Task: estimate the DD-r2SCANH with spin-orbit coupling result for LaAs2 [Cc].
Answer: excess of the least direct gap over the band gap by DD-r2SCANH 0.25 eV

Task: estimate the DD-r2SCANH with spin-orbit coupling result for Ac2O3 [P-3m1, No. 164].
Answer: excess of the least direct gap over the band gap by DD-r2SCANH 0.32 eV

Task: estimate the DD-r2SCANH with spin-orbit coupling result for Sn2TeI2 [R-3m, No. 166].
Answer: excess of the least direct gap over the band gap by DD-r2SCANH 0.00 eV